Calculated properties

compound & symmetry & case & theory & remark & result \\
\hline
VGeO$_4$ & I4$_1$md & - & PET-OMat-S (machine-learned potential) & doubtful: the cell and its end members may not have kept one structure & ΔH$_{mix}$ relative to GeO$_2$ (P42/mnm) and VO$_2$ (P42/mnm) 2.585 meV per atom \\
fergusonite samarium niobate & - & - & r2SCAN & - & cell volume per atom 13 Å^3/atom \\
YFeSi(100) surface & P4/nmm & slab thickness = 10.0 Å & BEEF-vdW & doubtful: it includes the strain energy of another functional's geometry & surface energy 1.8 J m⁻² \\
Cd$_8$SeTe$_7$ & R3m & - & HSE06 & - & calculated maximum bandgap in the neighbourhood of the Fermi energy 1.262 eV; calculated gap between the highest occupied and lowest unoccupied levels 1.262 eV \\
IrCoRhAl$_4$ & Amm2 & - & HSE12s & - & density of states within about 0.4 eV of the Fermi energy 0.309 states/eV per atom \\
AuIn(10$\bar{1}$0) surface & P6$_3$/mmc & slab thickness = 14.9 Å & LDA & doubtful & density of states within about 0.2 eV of the Fermi energy 0.381 states/eV per atom \\
FePdSb$_4$(001) surface & P2$_1$/c & slab thickness = 12.8 Å & HSE06 & - & calculated VBM–CBM gap 0.0 eV \\
Nb$_3$Al$_2$(100) surface & P4/mbm & slab thickness = 10.4 Å & PET-MAD-S 1.6 (machine-learned potential) & - & surface energy 2.6 J m⁻² \\
CuBiO2 & C2/m & (010) surface, 3.6 Å film & PBEsol & - & ionization energy 4.7 eV \\
In$_2$GaAlSb$_4$ & P$\bar{4}$m2 & Zn$_{Ga}$, 1 out of 4 & PET-OMAD-S (machine-learned potential) & - & substitution energy E$_{sub}$ 0.5 eV \\
La$_2$Cu$_2$O$_5$ & P4$_2$/m & Ba$_{La}$, 1 out of 8 & r2SCAN+SOC & - & density of states within about 0.4 eV of the Fermi energy 0.362 states/eV per atom \\
HfNb$_2$C$_3$ & P$\bar{3}$m1 & Ta$_{Nb}$, 1 out of 8 & v2-sregTM & - & density of states within about 0.4 eV of the Fermi energy 0.301 states/eV per atom \\
MgAg$_2$SiS$_4$ & I$\bar{4}$2m & - & PBEsol & - & bulk modulus K 68 GPa \\
Ga3NAsSb & Imm2 & (010) surface, 3.9 Å film & MS-PBEl & doubtful: the k-points may have missed a band edge, or a crossing of bands & density of states within about 0.2 eV of the Fermi energy 0.057 states/eV per atom \\
HfZr$_3$Pd$_4$Ge$_4$ & Pm & - & HSE06 & doubtful: it includes the strain energy of another functional's geometry & ΔH$_{mix}$ relative to ZrPdGe (Pnma) and HfPdGe (Pnma) -1.365 meV per atom \\
Y$_2$PbTe$_4$(001) surface & C2/m & slab thickness = 20.4 Å & r2SCAN & doubtful: it includes the strain energy of another functional's geometry & surface energy 0.7 J m⁻² \\